Computed values

Calculations on the B-vacancy pair (B(Mg)–V(O)) in MgO (magnesium monoxide) in Fm-3m (q = 0, point group Cs) with HSE06 at r2SCAN's lattice yield an average distance between the defect B atom and 2 neighboring O atoms of 1.497 angstrom.